Calculated properties

Stillinger-Weber (force field) gives orthorhombic Zn5SeTe4 (space group Imm2) (under biaxial strain of +0.75% in the (001) plane) an atomic volume of 27.4 Å3/atom.
DFT (PBEsol) gives alpha-Ge3N4 (under biaxial strain of -1.5% in the (11-20) plane) an atomic volume of 12.2 Å3/atom.